LDA predicts that the Bi(Sn) defect in NbSnS₂Se₂ (space group P3̄m1) (1 in 4) has a N(E) within ~0.4 eV of EF of 0.388 states/eV per atom.